DFT results

LAK on r2SCAN geometries gives tungsten-doped SnO2 (P42/mnm) with [W_Sn] = 5.7×10²⁰ cm⁻³ (2.08% of that sublattice) (periodic charge-neutral doping, pristine r2SCAN lattice constants, SOC not included) (remark: not checked against measurements) an E_F − E_CBM of the pure host at equal electron concentration with a homogeneous compensating background charge of 0.862 eV.
TASK on r2SCAN geometries gives GaAs (F-43m) with Se on 6.25% of the As sites (1.4×10²¹ cm⁻³) (periodic array of neutral dopants, at the undoped r2SCAN lattice, no spin-orbit coupling) (remark: not checked against measurements) an E_F relative to the CB edge (undoped host, rigid bands, equal number of added electrons) of 0.816 eV and a rigid-band density of states at the Fermi level of the undoped host at the same electron concentration of 6.2e+21 per eV per cm³.
r2SCAN meta-GGA predicts that SnO2 (P42/mnm) with Sb on 2.08% of the Sn sites (5.7×10²⁰ cm⁻³) (periodic array of neutral dopants, at the undoped r2SCAN lattice, no spin-orbit coupling) (remark: not checked against measurements) has an E_F relative to the CB edge (undoped host, rigid bands, equal number of added electrons) of 0.899 eV and a rigid-band density of states at the Fermi level of the undoped host at the same electron concentration of 1.2e+21 per eV per cm³.
r2SCAN meta-GGA gives InGaZnO4 (R3m) doped with tin to 7.7×10²⁰ atoms/cm³ (6.25% of the indium sites) (periodically doped crystal, Ga and Zn segregated by layer, neutral dopants, cell held at the pristine r2SCAN size and shape, no spin-orbit interaction) (remark: not checked against measurements) an E_F − E_CBM of the pure host at equal electron concentration with a homogeneous compensating background charge of 1.003 eV.
TASK on r2SCAN geometries gives InGaZnO4:Si (R3m, 25% substitution on the In site, [Si] = 3.1×10²¹ cm⁻³) (periodically doped crystal, Ga and Zn segregated by layer, neutral dopants, cell held at the pristine r2SCAN size and shape, no spin-orbit interaction) (remark: not checked against measurements) an E_F relative to the CB edge (undoped host, rigid bands, equal number of added electrons) of 1.899 eV and a rigid-band density of states at the Fermi level of the undoped host at the same electron concentration of 3.3e+21 per eV per cm³.
TASK on r2SCAN geometries gives ZnO:Si (P6₃mc) with [Si] = 5.9×10²⁰ cm⁻³ (1.39% of Zn sites) (periodic charge-neutral doping, pristine r2SCAN lattice constants, SOC not included) (remark: not checked against measurements) an ε_F − ε_c of 1.149 eV.
TASK on r2SCAN geometries predicts that Bi-substituted Si3Ge (P-4m2, 0.694% of Si atoms replaced, dopant density 2.5×10²⁰ cm⁻³) (ordered alloy, periodic array of neutral dopants, site beside 2 Si and 2 Ge, at the undoped r2SCAN lattice, site symmetry mm2, no spin-orbit coupling) (remark: not checked against measurements; another form is close in energy, and other methods may prefer it) has an E_F relative to the CB edge (undoped host, rigid bands, equal number of added electrons) of 0.297 eV and a rigid-band density of states at the Fermi level of the undoped host at the same electron concentration of 2.2e+21 per eV per cm³.
LAK on r2SCAN geometries predicts that In2O3 (space group Ia-3) with 4.17% of the O atoms replaced by H (1.9×10²¹ cm⁻³) (periodic charge-neutral doping, pristine r2SCAN lattice constants, SOC not included) (remark: not checked against measurements) has an E_F − E_CBM of the pure host at equal electron concentration with a homogeneous compensating background charge of 1.660 eV.
TASK on r2SCAN geometries gives 3C-SiC (F-43m) with As on 3.12% of the Si sites (1.5×10²¹ cm⁻³) (periodic array of neutral dopants, at the undoped r2SCAN lattice, no spin-orbit coupling) (remark: not checked against measurements) an E_F relative to the CB edge (undoped host, rigid bands, equal number of added electrons) of 0.688 eV and a rigid-band density of states at the Fermi level of the undoped host at the same electron concentration of 3.7e+21 per eV per cm³.
TASK on r2SCAN geometries gives InGaZnO4:Si (R3m, 25% substitution on the Zn site, [Si] = 3.1×10²¹ cm⁻³) (periodically doped crystal, Ga and Zn segregated by layer, neutral dopants, cell held at the pristine r2SCAN size and shape, no spin-orbit interaction) (remark: not checked against measurements) an E_F relative to the CB edge (undoped host, rigid bands, equal number of added electrons) of 2.621 eV and a rigid-band density of states at the Fermi level of the undoped host at the same electron concentration of 5.4e+21 per eV per cm³.
r2SCAN meta-GGA gives N-site-doped GaN (P63mc, [S]/([S]+[N]) = 2.78%, N_S = 1.2×10²¹ cm⁻³) (periodic charge-neutral doping, pristine r2SCAN lattice constants, SOC not included) (remark: not checked against measurements) an E_F − E_CBM of the pure host at equal electron concentration with a homogeneous compensating background charge of 1.343 eV.
r2SCAN meta-GGA gives SnO2 (P42/mnm) with W on 6.25% of the Sn sites (1.7×10²¹ cm⁻³) (periodic array of neutral dopants, at the undoped r2SCAN lattice, no spin-orbit coupling) (remark: not checked against measurements; dopant states pin the Fermi level, so the carrier count is an estimate) an E_F relative to the CB edge (undoped host, rigid bands, equal number of added electrons) of 1.149 eV and a rigid-band density of states at the Fermi level of the undoped host at the same electron concentration of 1.5e+21 per eV per cm³.
TASK on r2SCAN geometries predicts that GaN:O (P6₃mc) with [O] = 6.1×10²⁰ cm⁻³ (1.39% of N sites) (periodic charge-neutral doping, pristine r2SCAN lattice constants, SOC not included) (remark: not checked against measurements) has an E_F relative to the CB edge (undoped host, rigid bands, equal number of added electrons) of 0.943 eV and a rigid-band density of states at the Fermi level of the undoped host at the same electron concentration of 1.3e+21 per eV per cm³.
r2SCAN meta-GGA gives bulk InP (F-43m) in which 3.12% of the indium sites are occupied by tin (impurity density 6.1×10²⁰ cm⁻³) (non-SOC calculation, ordered array of charge-neutral dopants, undoped r2SCAN+rVV10 cell parameters) (remark: not checked against measurements; the Fermi level is uncertain; the sampled k-points may miss some valleys) an ε_F − ε_c of 0.952 eV.
r2SCAN meta-GGA predicts that O-site-doped ZnO (P63mc, [F]/([F]+[O]) = 6.25%, N_F = 2.6×10²¹ cm⁻³) (periodic charge-neutral doping, pristine r2SCAN lattice constants, SOC not included) (remark: not checked against measurements) has an ε_F − ε_c of 1.729 eV.
r2SCAN meta-GGA gives 4H-SiC:P (P63mc, [P] = 1.3×10²¹ cm⁻³, 2.78% of C sites) (periodic supercell, dopant charge state q = 0, h site next to 4 Si, undoped r2SCAN cell parameters, site point group 3m, SOC not included) (remark: not checked against measurements; another form is close in energy, and other methods may prefer it) an E_F − E_CBM of the pure host at equal electron concentration with a homogeneous compensating background charge of 0.379 eV.
TASK on r2SCAN geometries predicts that InGaZnO4 (R3m) doped with aluminum to 7.7×10²⁰ atoms/cm³ (6.25% of the zinc sites) (periodically doped crystal, Ga and Zn segregated by layer, neutral dopants, cell held at the pristine r2SCAN size and shape, no spin-orbit interaction) (remark: not checked against measurements) has an E_F relative to the CB edge (undoped host, rigid bands, equal number of added electrons) of 0.918 eV and a rigid-band density of states at the Fermi level of the undoped host at the same electron concentration of 1.5e+21 per eV per cm³.
HSE06 on r2SCAN geometries gives O-site-doped ZnO (P63mc, [Br]/([Br]+[O]) = 2.78%, N_Br = 1.2×10²¹ cm⁻³) (periodic charge-neutral doping, pristine r2SCAN lattice constants, SOC not included) (remark: not checked against measurements) an E_F − E_CBM of the pure host at equal electron concentration with a homogeneous compensating background charge of 1.214 eV.
TASK on r2SCAN geometries predicts that bulk InP (F-43m) in which 1.56% of the phosphorus sites are occupied by tellurium (impurity density 3.1×10²⁰ cm⁻³) (non-SOC calculation, ordered array of charge-neutral dopants, undoped r2SCAN+rVV10 cell parameters) (remark: not checked against measurements; the sampled k-points may miss some valleys) has an ε_F − ε_c of 0.637 eV.
r2SCAN meta-GGA predicts that 1.5×10²¹ cm⁻³ Bi-doped Si3Ge (P-4m2 host, Ge-site dopant fraction 12.5%) (ordered alloy supercell, periodic charge-neutral doping, pristine r2SCAN lattice constants, SOC not included) (remark: not checked against measurements) has an E_F relative to the CB edge (undoped host, rigid bands, equal number of added electrons) of 0.539 eV and a rigid-band density of states at the Fermi level of the undoped host at the same electron concentration of 7e+21 per eV per cm³.
HSE06 on r2SCAN geometries gives Sb-doped SiGe (F-43m, 6.25% of Ge sites substituted, 1.5×10²¹ cm⁻³) (ordered alloy supercell, periodic charge-neutral doping, pristine r2SCAN lattice constants, SOC not included) (remark: not checked against measurements; the sampled k-points may miss some valleys) an ε_F − ε_c of 0.374 eV.
TASK on r2SCAN geometries predicts that Si (Fd-3m) with As on 1.85% of the Si sites (9.2×10²⁰ cm⁻³) (periodic array of neutral dopants, at the undoped r2SCAN lattice, no spin-orbit coupling) (remark: not checked against measurements) has an E_F relative to the CB edge (undoped host, rigid bands, equal number of added electrons) of 0.270 eV and a rigid-band density of states at the Fermi level of the undoped host at the same electron concentration of 6.2e+21 per eV per cm³.
r2SCAN meta-GGA predicts that Se-doped InP (F-43m, 6.25% of P sites substituted, 1.2×10²¹ cm⁻³) (non-SOC calculation, ordered array of charge-neutral dopants, undoped r2SCAN+rVV10 cell parameters) (remark: not checked against measurements; the sampled k-points may miss some valleys) has an E_F − E_CBM of the pure host at equal electron concentration with a homogeneous compensating background charge of 1.031 eV.
LAK on r2SCAN geometries gives Si3Ge (P-4m2) with As on 0.694% of the Si sites (2.5×10²⁰ cm⁻³) (ordered alloy, periodic array of neutral dopants, site beside 2 Si and 2 Ge, at the undoped r2SCAN lattice, site symmetry mm2, no spin-orbit coupling) (remark: not checked against measurements; another form is close in energy, and other methods may prefer it; the sampled k-points may miss some valleys) an E_F − E_CBM of the pure host at equal electron concentration with a homogeneous compensating background charge of 0.225 eV.
LAK on r2SCAN geometries gives Ge (Fd-3m) with As on 1.85% of the Ge sites (8.1×10²⁰ cm⁻³) (periodic array of neutral dopants, at the undoped r2SCAN lattice, no spin-orbit coupling, conduction band edge taken at L) (remark: not checked against measurements) an E_F relative to the CB edge (undoped host, rigid bands, equal number of added electrons) of 0.399 eV and a rigid-band density of states at the Fermi level of the undoped host at the same electron concentration of 5.4e+21 per eV per cm³.
TASK on r2SCAN geometries gives Ge (Fd-3m) doped with 1.85 at.% substitutional Bi (8.1×10²⁰ cm⁻³) (periodically repeated neutral dopants, lattice constants fixed at the undoped r2SCAN values, no SOC, L-point conduction band edge) (remark: not checked against measurements; the sampled k-points may miss some valleys) an E_F − E_CBM of the pure host at equal electron concentration with a homogeneous compensating background charge of 0.451 eV.
TASK on r2SCAN geometries gives Zn-site-doped ZnO (P63mc, [Hf]/([Hf]+[Zn]) = 2.78%, N_Hf = 1.2×10²¹ cm⁻³) (periodic charge-neutral doping, pristine r2SCAN lattice constants, SOC not included) (remark: not checked against measurements) an E_F − E_CBM of the pure host at equal electron concentration with a homogeneous compensating background charge of 1.641 eV.
HSE06 on r2SCAN geometries gives bulk SiGe (F-43m) in which 3.12% of the silicon sites are occupied by phosphorus (impurity density 7.3×10²⁰ cm⁻³) (ordered alloy supercell, periodic charge-neutral doping, pristine r2SCAN lattice constants, SOC not included) (remark: not checked against measurements) an ε_F − ε_c of 0.223 eV.
LAK on r2SCAN geometries predicts that 4H-SiC:P (P63mc, [P] = 1.0×10²¹ cm⁻³, 2.08% of C sites) (periodic supercell, dopant charge state q = 0, h site next to 4 Si, undoped r2SCAN cell parameters, site point group 3m, SOC not included) (remark: not checked against measurements; another form is close in energy, and other methods may prefer it) has an E_F − E_CBM of the pure host at equal electron concentration with a homogeneous compensating background charge of 0.326 eV.
r2SCAN meta-GGA gives 4H-SiC:N (P63mc, [N] = 1.0×10²¹ cm⁻³, 2.08% of C sites) (neutral dopants periodically arranged on quasi-cubic sites (4 Si neighbors, symmetry 3m), undoped lattice constants from r2SCAN, SOC omitted) (remark: not checked against measurements; another form is close in energy, and other methods may prefer it) an ε_F − ε_c of 0.348 eV.
TASK on r2SCAN geometries predicts that P63mc 4H-SiC with 0.781% substitution of Si by P (3.8×10²⁰ cm⁻³) (neutral dopants periodically arranged on quasi-cubic sites (4 C neighbors, symmetry 3m), undoped lattice constants from r2SCAN, SOC omitted) (remark: not checked against measurements; another form is close in energy, and other methods may prefer it) has an ε_F − ε_c of 0.242 eV.
LAK on r2SCAN geometries predicts that N-site-doped GaN (P63mc, [Se]/([Se]+[N]) = 2.78%, N_Se = 1.2×10²¹ cm⁻³) (periodic charge-neutral doping, pristine r2SCAN lattice constants, SOC not included) (remark: not checked against measurements) has an E_F relative to the CB edge (undoped host, rigid bands, equal number of added electrons) of 1.299 eV and a rigid-band density of states at the Fermi level of the undoped host at the same electron concentration of 2e+21 per eV per cm³.